Simulation summary

Crystal, Space group, Case, Functional, Remark, Result, experimental value
Co₃IrRu, I4mm, "(1 1 0) face, 3.7-Å-thick slab", DFT-PBEsol, -, magnetic moment 1.1 μ_B/atom, -
LaSi2TaO8, I-4m2, "(100) surface, 6.9 Å film", DFT-r2SCAN, -, ionisation energy 7.4 eV, -
ordered InAs₀.₅P₀.₅, P3m1, "In-site Zn (next to 1 As and 3 P), 1/18 substitution", PET-OMat-S (machine-learned potential), -, substitutional energy 0.3 eV, -
MoSi₇C₈, R3m, "Si-site Ga (site 5 of 7), 3.57% Ga doping", DFT-r2SCAN, "doubtful: the average over energy may be far from the value at the Fermi level itself, and can even change the other way", electronic density of states near the Fermi level (within about 0.4 eV) 0.100 states/eV per atom, -
MgZnTe2, P3m1, -, DFT-PBEsol, -, a-axis length 4.398 angstrom; length of lattice vector c 21.91 angstrom, -
WMoN2, P3m1, "(11-20) surface, 8.8 Å film", DFT-PBEsol, -, electronic density of states near the Fermi level (within about 0.2 eV) 0.564 states/eV per atom, -
As₂Se₃, P2₁/c, -, vdW-DF, -, electron effective mass 0.51 mₑ, As2Se3 (phase not stated): electron mass 0.36 m_e
La5Sn3Cl, P63/mcm, -, DFT-r2SCAN, -, formation energy from the elements -1.2 eV atom⁻¹, -
ordered TiW₀.₅Mo₀.₅Si₂, Pmm2, "Si-site Ge (next to 1 Mo, 6 Si, 4 Ti and 1 W), ε_biaxial = +1.5%, strain plane (001) in the ordered-cell basis, Ge doping level 25%", DFT-PBE, -, electronic density of states near the Fermi level (within about 0.4 eV) 0.461 states/eV per atom, -
GeS, -, "Sb substituting for Ge in a sheet, 25% Sb", DFT-PBE, doubtful, work function Φ 3.9 eV, -
Pb₃Se₂Te, C2/c, "(0 1 0) face, 19.8-Å-thick slab", AM05, doubtful: it includes the strain energy of another functional's geometry, surface energy γ 0.4 J/m^2, -
CdTe, -, "Cd-site Cu, 1/16 substitution", DFT-PBE, -, calculated largest gap near EF 0.849 eV; calculated ε(lowest unoccupied) − ε(highest occupied) 0.000 eV, undoped CdTe (F-43m): band gap 1.5 eV (bulk)